DFT results

We ran DFT-HSE06 on monoclinic SrCaAl2O5 (#8) and found that its energy at which optical absorption first reaches 10 per micrometre is 6.480 eV, its reflectivity R(λ = 589 nm) is 8.487 %, its 589 nm refractive index is 1.822, its imaginary part of the refractive index at 589 nm is 0.000, its 193 nm refractive index is 2.143 and its imaginary part of the refractive index at 193 nm is 0.145.
When InAlCl6 (C2) (+0.5% uniaxial strain along [100]) is calculated with EV93, the energy at which optical absorption first reaches 10 per micrometre is 4.658 eV, the reflectivity R(λ = 589 nm) is 9.026 %, the 589 nm refractive index is 1.859, the imaginary part of the refractive index at 589 nm is 0.000, the 193 nm refractive index is 2.270 and the imaginary part of the refractive index at 193 nm is 0.270.
We ran rSCAN on Na2CdBr4 (Cmmm) and found that its energy at which optical absorption first reaches 10 per micrometre is 4.658 eV, its reflectivity R(λ = 589 nm) is 9.063 %, its 589 nm refractive index is 1.861, its imaginary part of the refractive index at 589 nm is 0.000, its 193 nm refractive index is 2.350 and its imaginary part of the refractive index at 193 nm is 0.495.
When HgZn5S5Se (P3m1) (-2.4% uniaxial strain along [0001]) is calculated with DFT-HSE06, the energy at which optical absorption first reaches 10 per micrometre is 4.117 eV, the reflectivity R(λ = 589 nm) is 17.68 %, the 589 nm refractive index is 2.451, the imaginary part of the refractive index at 589 nm is 0.004, the 193 nm refractive index is 2.802 and the imaginary part of the refractive index at 193 nm is 1.287.
We ran DFT-HSE06 on rhombohedral CaBi2ZrO6 (#146) (at p = 8 GPa) and found that its energy at which optical absorption first reaches 10 per micrometre is 4.423 eV, its reflectivity R(λ = 589 nm) is 14.75 %, its 589 nm refractive index is 2.247, its imaginary part of the refractive index at 589 nm is 0.000, its 193 nm refractive index is 2.899 and its imaginary part of the refractive index at 193 nm is 1.067.
We ran DFT-r2SCAN on monoclinic NaLiRu2S6 (#5) and found that its energy at which optical absorption first reaches 10 per micrometre is 1.241 eV, its reflectivity R(λ = 589 nm) is 34.24 %, its 589 nm refractive index is 3.408, its imaginary part of the refractive index at 589 nm is 1.140, its 193 nm refractive index is 1.697 and its imaginary part of the refractive index at 193 nm is 1.319.
We ran DFT-HSE06 on cubic CsSbN2 (#227) and found that its energy at which optical absorption first reaches 10 per micrometre is 3.211 eV, its reflectivity R(λ = 589 nm) is 15.38 %, its 193 nm refractive index is 1.985 and its imaginary part of the refractive index at 193 nm is 0.627.
When tetragonal CdZnTe2 (#115) (+2% [110] uniaxial strain) is calculated with DFT-PBEsol, the energy at which optical absorption first reaches 10 per micrometre is 2.157 eV, the reflectivity R(λ = 589 nm) is 33.14 %, the 589 nm refractive index is 3.664, the imaginary part of the refractive index at 589 nm is 0.411, the 193 nm refractive index is 1.160 and the imaginary part of the refractive index at 193 nm is 2.280.
We ran DFT-PBEsol on orthorhombic CsPbI3 (cesium lead iodide) (#63) ((001) in-plane biaxial strain of +1.6%, no out-of-plane cell relaxation) and found that its energy at which optical absorption first reaches 10 per micrometre is 2.561 eV, its reflectivity R(λ = 589 nm) is 22.05 %, its 589 nm refractive index is 2.771, its imaginary part of the refractive index at 589 nm is 0.002, its 193 nm refractive index is 1.804 and its imaginary part of the refractive index at 193 nm is 1.198. As measured, unstrained CsPbI3 (phase not stated) has a refractive index of 2.46 (at 435 nm).
When orthorhombic Zn2Cd2SSe2Te (#38) is calculated with DFT-PBEsol, the energy at which optical absorption first reaches 10 per micrometre is 2.409 eV, the reflectivity R(λ = 589 nm) is 26.76 %, the 589 nm refractive index is 3.119, the imaginary part of the refractive index at 589 nm is 0.261, the 193 nm refractive index is 2.054 and the imaginary part of the refractive index at 193 nm is 2.081.
When BaLu2PdO5 (P4/mbm) (on the lattice of BaLa2PdO5) is calculated with DFT-HSE06, the energy at which optical absorption first reaches 10 per micrometre is 4.662 eV, the reflectivity R(λ = 589 nm) is 13.06 %, the 589 nm refractive index is 2.132, the imaginary part of the refractive index at 589 nm is 0.000, the 193 nm refractive index is 2.147 and the imaginary part of the refractive index at 193 nm is 0.912.
When orthorhombic PbAl2HfO6 (#38) is calculated with DFT-r2SCAN, the energy at which optical absorption first reaches 10 per micrometre is 4.874 eV, the reflectivity R(λ = 589 nm) is 13.63 %, the 589 nm refractive index is 2.170, the imaginary part of the refractive index at 589 nm is 0.000, the 193 nm refractive index is 2.391 and the imaginary part of the refractive index at 193 nm is 0.966.